[HSE06 ΔSCF on r²SCAN+rVV10 geometries] wurtzite ZnO(101̄0) hydroxylated to 3.0 terminal and 3.0 bridging OH plus 3.0 adsorbed H₂O per nm², N atom (in C6H18HfN3; bonded to 2 C and Hf; one of 3 alike) of the adsorbed product of the step O-H* + Hf(NMe2)4 → O-Hf(NMe2)3* + HNMe2, areal coverage of 0.75 per square nanometer (remark: its lab check passed, but had no case like this; the product may have lower forms): BE(N 1s) relative to E_vac of the surface prior to adsorption (single-line experimental calibration) = 402.02 eV
[PBEsol ΔSCF on r²SCAN+rVV10 geometries] fluorinated monoclinic HfO₂(001) surface with 7.6 bridging F atoms per nm², N atom (bonded to N and O) of intact adsorbed N2O, areal coverage of 0.95 per square nanometer (remark: its lab check passed, but had no case like this; one of several forms of this termination; the surface is metastable, as it has a lower form; less sure, as electrons probably drifted into a level that the hole pulls down): BE(N 1s) relative to E_vac of the surface prior to adsorption (single-line experimental calibration) = 411.49 eV
[HSE06 ΔSCF on r²SCAN+rVV10 geometries] hydroxylated monoclinic ZrO2(-111), with 4.5 bridging OH per nm², N atom (bonded to 2 H and C, and to Zr of the surface; donating an H bond to O) of intact adsorbed BuNH2, coverage 0.75 per nm² (remark: its lab check passed, but had no case like this; a bond of the surface opens): BE(N 1s) relative to E_vac of the surface prior to adsorption (single-line experimental calibration) = 404.17 eV
[r²SCAN ΔSCF on r²SCAN+rVV10 geometries] bare (101̄0) face of AlN, surface N atom (bonded to 3 Al, and to Mo of the adsorbate; level with the adsorbate-free surface's top heavy atom) beside reacted MoF6 (split into F4Mo (on Al and N) and 2 × F (on Al)), areal coverage of 1.08 per square nanometer (remark: its lab check passed, but had no case like this; other products may be lower; less sure, as electrons probably drifted into a level that the hole pulls down): BE(N 1s) relative to E_vac of the surface prior to adsorption (single-line experimental calibration) = 402.13 eV, N 1s binding energy shift relative to the substrate peak = 1.02 eV, final-state component of the N 1s CLS (referenced to the substrate line) = -0.44 eV
[r²SCAN ΔSCF on r²SCAN+rVV10 geometries] bare (111)-oriented copper surface, N atom (in NH2; bonded to 2 H, and to 2 Cu of the surface) of the adsorbed product of the step NH3 → NH2* + H* (NH3 dissociates at a bond to H), areal coverage of 1.14 per square nanometer (remark: the product may have lower forms): binding energy of the N 1s photoemission line (zero at the Fermi level, calibrated using one measured line) = 397.51 eV
[LAK ΔSCF on r²SCAN geometries] a-HfO₂ between two TiN(001) contacts, added N atom (bonded to 3 Hf at 2.01 to 2.21 Å and 1 Ti at 2.37 Å; 2.4 Å into the amorphous HfO2 from the electrode's outer plane) at N on O's site (2.4 Å into the amorphous HfO2 from the electrode's outer plane) in a stack (remark: atoms' shifts narrowly missed their lab check; one small model of the interface; the stack has a lower, rebuilt form; includes a wider rearrangement of the stack): N 1s CEBE (zero at E_F, scale calibrated to one measured line) = 396.44 eV, N 1s BE shift vs. the mean BE inside the defect-free electrode = -0.62 eV
[PBEsol ΔSCF on r²SCAN+rVV10 geometries] bare (110)-oriented molybdenum surface, N atom (bonded to 2 C and Si) of intact adsorbed SiH2(NMe2)2, areal coverage of 0.89 per square nanometer (remark: its lab check passed, but had no case like this): binding energy of the N 1s photoemission line (zero at the Fermi level, calibrated using one measured line) = 398.52 eV
[r²SCAN ΔSCF on r²SCAN+rVV10 geometries] adsorbate-free cubic-phase TaN(100) with structural distortion, surface N atom (bonded to 2 Ta, and to C of the adsorbate; 0.8 Å above the adsorbate-free surface's top heavy atom) beside reacted CF (split into C (on N and Ta) and F (on Ta)), areal coverage of 0.65 per square nanometer (remark: its lab check passed, but had no case like this; the thin slab distorts; the surface is metastable, as it has a lower form; the slab is probably too thin, so it may be 0.4 eV off; other products may be lower): binding energy of the N 1s photoemission line (zero at the Fermi level, calibrated using one measured line) = 397.33 eV, N 1s binding energy shift relative to the substrate peak = -1.09 eV, N 1s CLS in the initial-state approximation, relative to the substrate peak = -1.33 eV, final-state component of the N 1s CLS (referenced to the substrate line) = 0.24 eV
[HSE06 ΔSCF on r²SCAN+rVV10 geometries] bare (110) face of In₀.₅Ga₀.₅As, N atom (bonded to 2 H and N, and to Ga of the surface) of intact adsorbed N2H4, areal coverage of 0.69 per square nanometer (remark: its lab check passed, but had no case like this; the alloy is an ordered stand-in): BE(N 1s) relative to E_vac of the surface prior to adsorption (single-line experimental calibration) = 405.73 eV
[HSE06 ΔSCF on r²SCAN+rVV10 geometries] Si(100)-(2×1), with one H on each dimer atom, N atom (in C9H17N2Zr; bonded to 2 C and Zr; one of 2 alike) of the adsorbed product of the step Si-H* + ZrCp(NMe2)3 → Si-Zr(C5H5)(NMe2)2* + HNMe2, coverage 0.85 per nm² (remark: its lab check passed, but had no case like this; the product may have lower forms): BE(N 1s) relative to E_vac of the surface prior to adsorption (single-line experimental calibration) = 402.74 eV
[r²SCAN ΔSCF on r²SCAN+rVV10 geometries] bare (111)-oriented aluminum surface, N atom (bonded to 2 C and Ti, and to Al of the surface; one of 2 alike) of intact adsorbed Ti(NMe2)4, areal coverage of 0.91 per square nanometer (remark: its lab check passed, but had no case like this; partly dissociated, with a bond stretched by over 18%): binding energy of the N 1s photoemission line (zero at the Fermi level, calibrated using one measured line) = 398.60 eV
[PBEsol ΔSCF on r²SCAN+rVV10 geometries] GaN(101̄0) with one NH₂ adsorbed at each top-layer Ga site and one H at each top-layer N site, surface N atom (bonded to 2 H, and to C of the adsorbate; accepting an H bond from N, donating an H bond to N; 0.9 Å above the adsorbate-free surface's top heavy atom) beside reacted CO (turned into CH2NO (with NH2 from the slab, on Ga)), areal coverage of 1.01 per square nanometer (remark: its lab check passed, but had no case like this; other products may be lower): BE(N 1s) relative to E_vac of the surface prior to adsorption (single-line experimental calibration) = 403.68 eV, N 1s binding energy shift relative to the substrate peak = 2.44 eV
[PBEsol ΔSCF on r²SCAN+rVV10 geometries] F-terminated α-cristobalite SiO₂(101) (4.9 F/nm²), N atom (bonded to 2 H and N) of intact adsorbed N2H4, areal coverage of 0.61 per square nanometer (remark: its lab check passed, but had no case like this): BE(N 1s) relative to E_vac of the surface prior to adsorption (single-line experimental calibration) = 407.13 eV
[r²SCAN ΔSCF on r²SCAN+rVV10 geometries] a-Ta₂O₅ with OH coverage of 4.7 nm⁻², N atom (in C6H18N3Ta; bonded to 2 C and Ta; one of 3 alike) of the adsorbed product of the step O-H* + O-Ta(NMe2)4* → (O)2Ta(NMe2)3* + HNMe2 (earlier: Ta(NMe2)5 binds at O-H and loses NMe2 as HNMe2), areal coverage of 0.79 per square nanometer (remark: its lab check passed, but had no case like this; one small patch, and a learned potential made the glass; the surface is metastable, as it has a lower form; the product may have lower forms): BE(N 1s) relative to E_vac of the surface prior to adsorption (single-line experimental calibration) = 403.63 eV
[HSE06 ΔSCF on r²SCAN+rVV10 geometries] a-InGaZnO₄ with OH coverage of 6.9 nm⁻², N atom (in C6H17HfN2O; bonded to 2 C and Hf) of the adsorbed product of the step O-Hf(NEtMe)3* + H2O → O-Hf(NEtMe)2(OH)* + HNEtMe (earlier: Hf(NEtMe)4 binds at O-H and loses NEtMe as HNEtMe), areal coverage of 0.86 per square nanometer (remark: its lab check passed, but had no case like this; one small patch, and a learned potential made the glass; the surface is metastable, as it has a lower form; the product may have lower forms): BE(N 1s) relative to E_vac of the surface prior to adsorption (single-line experimental calibration) = 401.80 eV
[PBEsol ΔSCF on r²SCAN+rVV10 geometries] bare (111)-oriented silver surface, N atom (in H3N2; bonded to 2 H and N, and to Ag of the surface) of the adsorbed product of the step N2H4 → NHNH2* + H* (N2H4 dissociates at a bond to H), areal coverage of 0.87 per square nanometer (remark: the product may have lower forms): binding energy of the N 1s photoemission line (zero at the Fermi level, calibrated using one measured line) = 399.90 eV